Calculated properties

At the r2SCAN+rVV10 level, TaW2 (Fmmm) shows a ratio of the second-greatest to the greatest of the three principal plasma energies of 0.98, a share of sunlight that a flat surface absorbs of 36 %, a transmittance of daylight through a film 10 nm thick of 21 %, a plasmonic quality −ε1/ε2 at 1064 nm of 0.55, a reflectance at 1064 nm of 71 % and a contrast of the reflectance between polarisations at 1064 nm of 2 points.
At the DFT (r2SCAN) level, CaAl4 (I4/mmm) shows a ratio of the second-greatest to the greatest of the three principal plasma energies of 1, a share of sunlight that a flat surface absorbs of 39 %, a transmittance of daylight through a film 10 nm thick of 12 %, a plasmonic quality −ε1/ε2 at 633 nm of 0.00, a reflectance at 633 nm of 60 % and a contrast of the reflectance between polarisations at 633 nm of 5 points.
According to r2SCAN+rVV10, Pd8Ge (I4/mmm) has a ratio of the second-greatest to the greatest of the three principal plasma energies of 0.92, a share of sunlight that a flat surface absorbs of 28 %, a transmittance of daylight through a film 10 nm thick of 23 %, a plasmonic quality −ε1/ε2 at 633 nm of 0.63, a reflectance at 633 nm of 68 % and a contrast of the reflectance between polarisations at 633 nm of 3 points.
According to DFT (r2SCAN), VCrAs2 (Pmc21) (remark: only rough, in a semimetal) has a ratio of the second-greatest to the greatest of the three principal plasma energies of 0.55.
According to DFT (r2SCAN), CdI2-type iridium ditelluride has a ratio of the second-greatest to the greatest of the three principal plasma energies of 1, a share of sunlight that a flat surface absorbs of 46 %, a transmittance of daylight through a film 10 nm thick of 28 %, a plasmonic quality −ε1/ε2 at 633 nm of 0.00, a reflectance at 633 nm of 44 % and a contrast of the reflectance between polarisations at 633 nm of 5 points.
At the DFT (r2SCAN) level, AgSn2Sb3 (Cc) (remark: only rough, in a semimetal) shows a ratio of the second-greatest to the greatest of the three principal plasma energies of 0.67.
According to DFT (r2SCAN), DySb (Fm-3m) has a ratio of the second-greatest to the greatest of the three principal plasma energies of 1, a share of sunlight that a flat surface absorbs of 60 %, a transmittance of daylight through a film 10 nm thick of 36 %, a plasmonic quality −ε1/ε2 at 532 nm of 0.00, a reflectance at 532 nm of 38 % and a contrast of the reflectance between polarisations at 532 nm of 0 points.
According to r2SCAN+rVV10, Pd4Se (P-421c) has a ratio of the second-greatest to the greatest of the three principal plasma energies of 1, a share of sunlight that a flat surface absorbs of 43 %, a transmittance of daylight through a film 10 nm thick of 29 %, a plasmonic quality −ε1/ε2 at 633 nm of 0.08, a reflectance at 633 nm of 53 % and a contrast of the reflectance between polarisations at 633 nm of 0 points.
At the r2SCAN+rVV10 level, MgSnBi2 (I-42d) (remark: only rough, in a semimetal) shows a ratio of the second-greatest to the greatest of the three principal plasma energies of 0.84.
At the DFT (r2SCAN) level, Ti4WC5 (R-3m) shows a ratio of the second-greatest to the greatest of the three principal plasma energies of 1, a share of sunlight that a flat surface absorbs of 48 %, a transmittance of daylight through a film 200 nm thick of 0.00 %, a plasmonic quality −ε1/ε2 at 555 nm of 0.00, a reflectance at 555 nm of 42 % and a contrast of the reflectance between polarisations at 555 nm of 1 points.
At the DFT (r2SCAN) level, A15 Nb3Ga shows a ratio of the second-greatest to the greatest of the three principal plasma energies of 1, a share of sunlight that a flat surface absorbs of 37 %, a transmittance of daylight through a film 10 nm thick of 18 %, a plasmonic quality −ε1/ε2 at 633 nm of 0.0228, a reflectance at 633 nm of 61 % and a contrast of the reflectance between polarisations at 633 nm of 0 points.
At the DFT (r2SCAN) level, Zr2SiSb3 (P-4m2) shows a ratio of the second-greatest to the greatest of the three principal plasma energies of 1, a share of sunlight that a flat surface absorbs of 48 %, a transmittance of daylight through a film 10 nm thick of 14 %, a plasmonic quality −ε1/ε2 at 633 nm of 0.00, a reflectance at 633 nm of 53 % and a contrast of the reflectance between polarisations at 633 nm of 3 points.
According to DFT (r2SCAN), La2SbO (P4/nmm) has a ratio of the second-greatest to the greatest of the three principal plasma energies of 1, a share of sunlight that a flat surface absorbs of 65 %, a transmittance of daylight through a film 200 nm thick of 2 %, a plasmonic quality −ε1/ε2 at 555 nm of 0.00, a reflectance at 555 nm of 31 % and a contrast of the reflectance between polarisations at 555 nm of 3 points.
According to DFT (r2SCAN), ScMn2Al5 (I4/mmm) has a ratio of the second-greatest to the greatest of the three principal plasma energies of 1, a share of sunlight that a flat surface absorbs of 40 %, a transmittance of daylight through a film 10 nm thick of 24 %, a plasmonic quality −ε1/ε2 at 300 nm of 0.26, a reflectance at 300 nm of 52 % and a contrast of the reflectance between polarisations at 300 nm of 5 points.
According to DFT (r2SCAN), B33 ZrNi (Cmcm) has a ratio of the second-greatest to the greatest of the three principal plasma energies of 0.83, a share of sunlight that a flat surface absorbs of 41 %, a transmittance of daylight through a film 10 nm thick of 22 %, a plasmonic quality −ε1/ε2 at 633 nm of 0.00, a reflectance at 633 nm of 55 % and a contrast of the reflectance between polarisations at 633 nm of 11 points.
At the r2SCAN+rVV10 level, V5Cr (Cmmm) shows a ratio of the second-greatest to the greatest of the three principal plasma energies of 0.86, a share of sunlight that a flat surface absorbs of 37 %, a transmittance of daylight through a film 10 nm thick of 18 %, a plasmonic quality −ε1/ε2 at 633 nm of 0.00, a reflectance at 633 nm of 53 % and a contrast of the reflectance between polarisations at 633 nm of 2 points.
At the r2SCAN+rVV10 level, CdSn2As2 (R-3m) shows a ratio of the second-greatest to the greatest of the three principal plasma energies of 1, a share of sunlight that a flat surface absorbs of 38 %, a transmittance of daylight through a film 10 nm thick of 10 %, a plasmonic quality −ε1/ε2 at 633 nm of 0.00, a reflectance at 633 nm of 62 % and a contrast of the reflectance between polarisations at 633 nm of 3 points.
According to DFT (r2SCAN), Er4GaTe3 (Cmmm) has a ratio of the second-greatest to the greatest of the three principal plasma energies of 0.93, a share of sunlight that a flat surface absorbs of 61 %, a transmittance of daylight through a film 10 nm thick of 51 %, a plasmonic quality −ε1/ε2 at 300 nm of 0.00, a reflectance at 300 nm of 31 % and a contrast of the reflectance between polarisations at 300 nm of 2 points.
At the r2SCAN+rVV10 level, AgSb3 (R-3m) shows a ratio of the second-greatest to the greatest of the three principal plasma energies of 0.90, a share of sunlight that a flat surface absorbs of 18 %, a transmittance of daylight through a film 200 nm thick of 0.00 %, a plasmonic quality −ε1/ε2 at 555 nm of 1.44, a reflectance at 555 nm of 82 % and a contrast of the reflectance between polarisations at 555 nm of 5 points.
According to r2SCAN+rVV10, CaSb3O6 (R-3) has a ratio of the second-greatest to the greatest of the three principal plasma energies of 1, a share of sunlight that a flat surface absorbs of 80 %, a transmittance of daylight through a film 10 nm thick of 81 %, a plasmonic quality −ε1/ε2 at 633 nm of 0.00, a reflectance at 633 nm of 17 % and a contrast of the reflectance between polarisations at 633 nm of 5 points.
At the DFT (r2SCAN) level, PbTaS2 (P-6m2) shows a ratio of the second-greatest to the greatest of the three principal plasma energies of 1, a share of sunlight that a flat surface absorbs of 54 %, a transmittance of daylight through a film 200 nm thick of 0.00 %, a plasmonic quality −ε1/ε2 at 555 nm of 0.00, a reflectance at 555 nm of 42 % and a contrast of the reflectance between polarisations at 555 nm of 9 points.
According to DFT (r2SCAN), V6Cr5Al (Immm) has a ratio of the second-greatest to the greatest of the three principal plasma energies of 0.82, a share of sunlight that a flat surface absorbs of 42 %, a transmittance of daylight through a film 200 nm thick of 0.00 %, a plasmonic quality −ε1/ε2 at 555 nm of 0.00, a reflectance at 555 nm of 55 % and a contrast of the reflectance between polarisations at 555 nm of 2 points.
According to DFT (r2SCAN), CrB-type ZrAl (Cmcm) has a ratio of the second-greatest to the greatest of the three principal plasma energies of 0.58, a share of sunlight that a flat surface absorbs of 48 %, a transmittance of daylight through a film 10 nm thick of 30.2 %, a plasmonic quality −ε1/ε2 at 555 nm of 0.00, a reflectance at 555 nm of 46 % and a contrast of the reflectance between polarisations at 555 nm of 10 points.
According to DFT (r2SCAN), Nb2CuAl3 (P4332) has a ratio of the second-greatest to the greatest of the three principal plasma energies of 1, a share of sunlight that a flat surface absorbs of 45 %, a transmittance of daylight through a film 10 nm thick of 21 %, a plasmonic quality −ε1/ε2 at 633 nm of 0.00, a reflectance at 633 nm of 52 % and a contrast of the reflectance between polarisations at 633 nm of 0 points.